Relaxed structures from a DFT study of interstitial H near the interface of Al2O3 on In-terminated InP(001)

They can include metastable forms and reference structures, such as a clean host or a free molecule. Learned potentials proposed many of the starting structures, and made any amorphous part.

A periodic cell (Al116H5In112O196P96, charge +1), relaxed in HSE06:
525
Lattice="11.8136 11.8136 0 -11.8136 11.8136 0 0.3338 0.4991 31.6408" pbc="T T T"
In -5.385 5.707 0.005
In -5.382 17.517 0.006
In -2.841 3.05 0.137
O -3.949 10.818 0.097
O 7.858 10.813 0.1
In -11.301 11.942 0.064
In 0.511 11.946 0.064
In -2.837 14.866 0.145
In 2.742 3.313 0.22
In -0.321 6.298 0.164
In 2.738 15.128 0.219
In -0.317 18.101 0.159
In -5.746 11.838 0.426
In 6.061 11.833 0.426
In -2.902 9.218 0.88
In 8.908 9.21 0.876
In -8.879 9.085 0.975
In 2.929 9.089 0.974
P 4.515 4.737 1.56
P 4.507 16.56 1.554
P -1.535 4.642 1.69
P -4.4 13.577 1.702
P 7.408 13.577 1.695
P -1.531 16.455 1.695
P 1.541 1.706 1.816
P 1.357 7.417 1.841
P -4.501 7.479 1.769
P 7.313 7.471 1.771
P 10.628 10.756 1.847
P 1.537 13.524 1.816
P 1.365 19.218 1.83
P -1.186 10.762 1.852
P -7.266 10.625 2.037
P 4.541 10.626 2.041
In -5.913 15.075 3.139
In 5.88 15.07 3.123
In -0.004 3.186 3.162
In -2.965 6.091 3.241
In 3.068 6.079 3.2
In -2.848 12.11 3.2
In 8.955 12.1 3.184
In 0.002 15.006 3.179
In -2.967 17.897 3.248
In 3.06 17.884 3.216
In 0.038 9.11 3.306
In 0.033 20.899 3.285
In -5.836 8.983 3.361
In 5.972 8.979 3.355
In -8.836 12.138 3.368
In 2.967 12.14 3.373
P -1.455 1.762 4.734
P 1.536 4.62 4.66
P -4.462 4.65 4.709
P -1.459 7.581 4.715
P -4.318 10.566 4.687
P 7.491 10.563 4.68
P -7.28 13.585 4.742
P -1.449 13.584 4.745
P 4.527 13.59 4.738
P -4.433 16.446 4.736
P 1.537 16.434 4.681
P -1.456 19.388 4.711
P -7.392 7.583 4.78
P 4.418 7.581 4.78
P -10.254 10.527 4.755
P 1.54 10.562 4.786
In 0.015 0.186 6.121
In 0.092 6.13 6.131
In -2.992 3.19 6.162
In 3.005 3.213 6.18
In -5.878 6.127 6.228
In 5.948 6.124 6.213
In -2.89 9.092 6.201
In 8.915 9.077 6.187
In -5.814 12.04 6.17
In 5.983 12.032 6.155
In 0.026 12.069 6.19
In -2.929 15.015 6.223
In 2.995 15.004 6.209
In 0.069 17.933 6.16
In -8.811 9.09 6.266
In 3 9.106 6.253
P 1.555 1.643 7.613
P -1.475 4.699 7.614
P 4.469 4.653 7.697
P -4.383 7.624 7.677
P 1.501 7.61 7.686
P 7.424 7.622 7.675
P -7.306 10.586 7.682
P -1.429 10.574 7.68
P 4.502 10.588 7.682
P 10.379 10.563 7.67
P -4.38 13.513 7.698
P 1.521 13.524 7.679
P 7.423 13.507 7.689
P -1.421 16.488 7.672
P 4.461 16.473 7.7
P 1.509 19.412 7.689
In -0.309 2.819 8.775
In 3.074 6.221 9.115
In -2.892 17.968 9.141
In 0.028 20.891 9.147
In -2.917 6.159 9.17
In -5.853 9.096 9.167
In 0.036 9.105 9.16
In 5.966 9.107 9.156
In -8.802 12.02 9.177
In -2.894 12.044 9.169
In 8.866 11.991 9.154
In 3.002 12.054 9.151
In -5.848 15.001 9.164
In 0.044 15.003 9.152
In 5.939 14.993 9.154
In 2.993 17.95 9.166
H 0.841 4.124 10.09
P -4.394 4.681 10.619
P -1.426 7.62 10.649
P -4.375 10.567 10.641
P 1.505 10.586 10.628
P -7.339 13.531 10.632
P -1.415 13.52 10.643
P 4.467 13.534 10.637
P -4.369 16.496 10.623
P 1.502 16.497 10.636
P -1.425 19.424 10.647
P 4.489 19.412 10.634
P 1.503 22.373 10.623
P 4.517 7.629 10.655
P 7.426 10.553 10.662
P 10.349 13.473 10.663
P 1.72 4.918 10.871
In -2.904 3.245 12.091
In 6.006 6.151 12.141
In -2.915 9.088 12.123
In 2.972 9.09 12.067
In 8.915 9.074 12.122
In -5.828 12.073 12.104
In 5.977 12.091 12.104
In -2.88 15.029 12.092
In 2.981 15.025 12.091
In 5.973 17.967 12.144
In 2.971 20.868 12.068
In 3.067 3.166 12.176
In 0.042 12.048 12.153
In 11.882 12.016 12.151
In 0.045 17.955 12.15
In 0.005 6.251 12.257
P -7.355 10.549 13.47
P 4.468 10.56 13.481
P 1.492 1.775 13.593
P -1.422 4.653 13.634
P 4.517 4.672 13.616
P -4.326 7.588 13.64
P 7.499 7.591 13.648
P -1.465 10.559 13.612
P 10.351 10.56 13.61
P -4.357 13.584 13.562
P 1.498 13.594 13.588
P 7.464 13.588 13.562
P -1.419 16.463 13.627
P 4.478 16.467 13.578
P 1.514 19.453 13.623
P 1.538 7.696 13.675
In -8.781 12.056 14.922
In 3.032 12.072 14.917
In -5.834 9.174 14.965
In 5.987 9.177 14.966
In 2.997 17.928 15.046
In 3.008 6.126 15.068
In -0.051 9.075 15.15
In -2.909 12.108 15.06
In 8.911 12.11 15.061
In -5.847 14.992 15.095
In 5.942 14.998 15.071
In -0.043 20.854 15.117
In 0.026 3.205 15.18
In -2.869 6.089 15.181
In 0.024 15.013 15.169
In -2.851 17.896 15.175
P 4.612 7.596 16.444
P 1.413 10.767 16.393
P 4.601 19.401 16.432
P 1.404 22.562 16.379
P -4.549 10.775 16.461
P 7.273 10.777 16.462
P -7.172 13.287 16.451
P 4.646 13.291 16.451
P 1.561 4.702 16.597
P -1.421 13.468 16.639
P 10.395 13.472 16.641
P -4.371 16.4 16.647
P 7.422 16.399 16.636
P 1.559 16.511 16.592
P -1.322 7.463 16.734
P -1.316 19.276 16.732
In 2.96 9.118 17.448
In 2.957 20.925 17.446
In -3.017 9.119 17.534
In 8.806 9.119 17.533
In -8.774 14.743 17.661
In 3.039 14.745 17.66
In -5.51 6.437 17.968
In 6.316 6.435 17.971
In 0.305 0.448 18.175
In 0.301 12.27 18.18
In -2.985 14.786 18.169
In 8.818 14.792 18.162
O 1.479 7.955 18.357
O 1.48 19.764 18.36
In 0.474 6.168 18.475
In -5.779 12.154 18.472
In 6.036 12.157 18.471
In 0.482 17.974 18.47
O -4.537 8.112 18.591
O 7.287 8.112 18.592
O 1.487 2.036 18.774
O 1.489 13.852 18.777
O -4.059 13.21 19.148
O 7.756 13.213 19.146
O -7.401 15.122 19.159
O 4.412 15.121 19.16
H -2.228 4.045 19.281
O -9.131 10.126 19.303
O 2.686 10.125 19.307
O -3.2 10.223 19.35
O 8.617 10.226 19.348
H -2.215 15.846 19.291
O 3.334 5.971 19.677
Al 1.306 8.997 19.75
O 3.334 17.784 19.677
O -6.185 10.255 19.808
O 5.632 10.256 19.807
O -7.512 12.484 19.754
O 4.304 12.484 19.754
Al 1.304 20.807 19.75
O 0.66 4.587 19.908
Al -4.688 9.288 19.92
Al 7.13 9.29 19.919
O 0.662 16.401 19.91
Al 4.556 4.81 20.008
O -0.396 9.343 20.007
Al 4.556 16.622 20.009
O -5.785 17.631 19.96
O 6.028 17.63 19.958
O -0.397 21.157 20.007
O -0.313 11.789 20.086
O 11.501 11.791 20.082
Al 1.089 2.911 20.241
Al 1.091 14.726 20.244
Al -1.733 10.645 20.329
Al 10.081 10.646 20.328
Al -7.851 10.835 20.325
Al 3.966 10.835 20.327
O -0.123 6.929 20.616
O -0.12 18.745 20.618
Al -7.466 14.033 20.75
Al 4.349 14.033 20.75
O -0.436 2.458 21.007
Al -3.886 13.223 20.963
Al 7.929 13.223 20.962
O -0.435 14.271 21.007
O 2.235 8.31 21.1
O -5.597 13.981 21.125
O 6.218 13.981 21.125
O 2.238 20.125 21.099
O 2.561 2.918 21.228
Al 3.039 6.784 21.153
O 2.563 14.731 21.23
Al 3.039 18.598 21.153
O -2.322 12.25 21.336
O 9.493 12.25 21.335
Al 0.392 5.482 21.397
O -4.693 8.217 21.378
O 7.12 8.218 21.377
Al 0.393 17.297 21.398
Al -5.655 6.699 21.534
Al 6.158 6.7 21.535
Al -0.876 8.325 21.497
Al -0.876 20.139 21.497
O -2.28 9.522 21.595
O -7.101 15.812 21.59
O 4.714 15.811 21.591
O -2.281 21.337 21.595
O -3.317 14.861 21.696
O 8.498 14.861 21.695
Al -0.478 12.603 21.802
Al 11.336 12.603 21.8
O -8.664 10.633 21.982
O 3.152 10.632 21.983
Al -1.592 3.242 22.136
O 2.057 5.628 22.135
O 4.497 6.885 22.137
O -4.547 11.948 22.142
O 7.269 11.949 22.142
Al -1.592 15.056 22.135
Al -5.157 15.472 22.127
Al 6.657 15.472 22.126
O 2.058 17.442 22.137
O 4.498 18.698 22.136
O -7.574 12.963 22.341
O 4.241 12.962 22.341
O -0.939 4.874 22.404
O -0.939 16.688 22.403
O -10.609 12.704 22.547
O 1.205 12.702 22.548
O -4.938 17.238 22.547
O 6.877 17.238 22.547
Al 3.018 4.059 22.593
O -1.985 7.372 22.629
Al 2.127 9.239 22.624
Al 3.018 15.873 22.595
O -1.986 19.186 22.629
Al 2.127 21.054 22.623
Al -3.378 8.551 22.675
Al 8.435 8.552 22.675
O 0.309 9.035 22.68
O 0.31 20.849 22.68
Al -5.9 12.87 22.815
Al 5.915 12.869 22.814
Al -2.9 11.507 23.01
Al 8.915 11.507 23.01
Al -8.997 12.116 22.995
Al 2.818 12.115 22.996
O -1.004 11.444 23.199
O 10.811 11.444 23.197
O -0.884 2.281 23.447
O -0.884 14.093 23.445
O -5.358 14.472 23.571
O 6.457 14.471 23.571
Al -1.62 6.011 23.654
Al -1.621 17.825 23.653
O 1.566 3.706 23.767
O 2.851 8.084 23.781
O -3.31 9.966 23.849
O 8.504 9.967 23.849
O 1.566 15.519 23.766
O 2.852 19.899 23.78
O 4.1 4.732 23.873
O 4.101 16.545 23.873
Al 0.986 2.021 23.955
Al 3.778 6.545 23.976
O -4.247 7.694 24.02
O 7.566 7.695 24.02
Al -0.079 10.205 23.973
Al 0.987 13.834 23.955
Al 3.778 18.358 23.976
Al -0.078 22.019 23.972
Al -4.641 6.006 24.246
O 1.752 10.313 24.226
O -3.038 12.911 24.16
O 8.777 12.91 24.161
Al -4.642 17.82 24.247
O 1.752 22.127 24.226
O -2.939 5.186 24.45
O -9.07 13.021 24.543
O 2.744 13.021 24.543
O -2.94 17.001 24.451
O -0.145 6.343 24.598
O -5.714 12.235 24.588
O 6.101 12.235 24.588
O -0.146 18.158 24.596
Al -4.539 13.538 24.799
Al 7.276 13.538 24.799
Al 1.134 5.089 24.867
O 5.273 6.833 24.862
Al 1.133 16.903 24.865
O 5.274 18.646 24.861
Al -1.582 13.451 25.108
Al 10.231 13.452 25.111
Al 2.364 8.954 25.243
Al 2.364 20.768 25.242
Al -3.676 8.95 25.286
Al 8.137 8.95 25.286
O 0.203 1.423 25.416
O 2.569 5.938 25.384
O -0.852 9.558 25.412
O 0.203 13.237 25.416
Al -6.83 16.357 25.39
Al 4.985 16.357 25.389
O -5.09 16.564 25.415
O 6.724 16.564 25.415
O 2.567 17.752 25.382
O -0.853 21.372 25.411
O -5.487 9.565 25.591
O 6.326 9.565 25.593
O -2.406 7.584 25.753
O -2.407 19.398 25.753
Al -3.358 4.127 25.904
Al -0.489 7.757 25.872
Al -3.359 15.94 25.904
Al -0.49 19.571 25.871
O -1.658 3.319 25.984
O -1.659 15.132 25.981
Al -6.438 8.159 26.05
Al 5.376 8.159 26.052
Al -5.77 11.241 26.063
Al 6.045 11.241 26.064
Al -8.166 13.201 26.062
Al 3.648 13.201 26.062
O -7.254 14.771 26.134
O 4.56 14.771 26.133
O -4.04 14.305 26.242
O 7.775 14.305 26.242
O 1.209 8.305 26.376
O 3.695 8.742 26.355
O 1.209 20.12 26.376
O 3.695 20.555 26.355
O 0.997 4.278 26.453
O -2.123 12.28 26.5
O 9.691 12.281 26.503
O 0.995 16.093 26.451
O -7.278 11.817 26.748
O 4.536 11.818 26.749
O -3.253 9.72 26.89
O 8.561 9.72 26.891
Al -1.578 10.517 26.882
Al 10.236 10.517 26.882
Al 0.713 0.974 26.999
O 4.462 5.317 27.011
Al 0.713 12.788 26.999
O 4.461 17.131 27.009
Al 2.581 5.081 27.139
Al 2.58 16.895 27.137
Al -0.441 3.589 27.244
O -0.753 6.535 27.201
Al -2.517 6.642 27.235
O -5.283 7.453 27.249
O 6.531 7.453 27.25
O 0.214 11.174 27.241
Al -0.442 15.403 27.241
O -0.753 18.348 27.199
Al -2.517 18.455 27.235
O 0.214 22.987 27.24
O -9.46 13.245 27.308
O 2.353 13.245 27.307
O -3.207 5.05 27.442
O -4.914 12.086 27.414
O 6.9 12.086 27.415
O -3.206 16.863 27.441
Al -3.426 13.105 27.595
Al 8.387 13.106 27.597
Al 2.569 8.081 27.74
Al 2.569 19.895 27.739
Al -7.04 15.456 27.891
Al 4.773 15.457 27.89
O -0.304 1.996 28.051
O 1.901 6.422 28.107
O -0.305 13.81 28.05
O 1.901 18.235 28.105
Al -4.169 8.857 28.249
Al 5.523 6.322 28.262
Al 7.646 8.857 28.25
Al 5.522 18.137 28.261
O 3.035 3.789 28.367
O -1.021 9.425 28.419
O 3.033 15.603 28.364
O -1.02 21.238 28.418
O 4.13 7.546 28.531
Al -6.458 12.177 28.532
Al 5.355 12.179 28.532
O 4.13 19.36 28.532
Al 0.248 6.132 28.555
O -5.727 9.68 28.641
O 6.089 9.677 28.645
O -6.962 13.891 28.632
O 4.851 13.893 28.631
O -5.689 16.438 28.64
O 6.122 16.439 28.64
Al 0.249 17.945 28.552
O -2.991 7.473 28.659
O -2.991 19.286 28.659
O -0.165 4.43 28.822
O 1.977 9.527 28.844
Al 0.386 10.368 28.77
O -3.282 14.496 28.756
O 8.528 14.498 28.758
O -0.167 16.244 28.819
O 1.979 21.34 28.845
Al 0.388 22.18 28.768
Al -8.78 13.735 28.934
Al 3.033 13.737 28.934
Al -3.964 16.069 28.909
Al 7.847 16.072 28.908
O -2.63 12.135 29.047
O 9.183 12.137 29.051
O -8.151 11.947 29.332
O 3.663 11.948 29.332
Al -1.177 13.037 29.418
Al 10.64 13.034 29.419
Al -6.66 8.549 29.561
Al 5.154 8.547 29.563
Al -1.816 8.397 29.67
Al -1.813 20.209 29.67
O -0.348 7.109 29.812
O -3.343 9.544 29.756
O 8.474 9.544 29.756
O -0.346 18.922 29.809
O -5.734 7.079 29.939
O 6.077 7.076 29.941
O -0.041 11.713 29.901
O -0.038 23.524 29.9
Al -8.809 10.501 29.956
Al 3.004 10.502 29.955
Al -3.805 11.203 29.978
Al 8.008 11.203 29.979
O -5.396 12.036 30.022
O 6.416 12.036 30.021
O 1.716 2.149 30.147
O 1.715 13.964 30.145
Al 0.547 3.49 30.173
Al 0.544 15.304 30.17
O -3.728 4.826 30.625
O -3.726 16.636 30.626
O -0.929 2.489 30.725
O -7.664 9.369 30.702
O 4.147 9.369 30.702
O -0.931 14.304 30.724
H -7.549 14.847 30.858
H 4.26 14.85 30.855
O 1.261 4.727 31.207
O 1.258 16.544 31.201
O -1.459 8.427 31.427
O -9.707 10.836 31.423
O 2.103 10.838 31.42
O -1.458 20.235 31.426
